Simulation summary

Formula & System & Method & Remark & Lower limit of log10 of the uptake rate on Cu(111) over that on TiO2 (150 °C) & Lower limit of log10 of the uptake rate on Cu(111) over that on TiO2 (250 °C) & Lower limit of log10 of the uptake rate on Cu(111) over that on TiO2 (350 °C) & Upper limit of log10 of the uptake rate on Cu(111) over that on TiO2 (150 °C) & Upper limit of log10 of the uptake rate on Cu(111) over that on TiO2 (250 °C) & Upper limit of log10 of the uptake rate on Cu(111) over that on TiO2 (350 °C) \\
\hline
bare Cu(111) versus amorphous TiO2 with 4.1 OH per nm² & initial uptake of bis(cyclopentadienyl)dimethylhafnium with no inhibitor, precursor at 10 Pa & transition-state theory on r2SCAN+rVV10 (no better than guessing on published processes) & this method missed its lab check on sticking probabilities; first steps on ideal surfaces, not a film's selectivity; one patch of a glass that a learned potential made; the limits are for a further step that takes 1 s or no time; this approach missed its lab check on selectivity; uptake on Cu(111) may be too high & -7.4 & -8.3 & -7.4 & -2.7 & -3.2 & -3.1 \\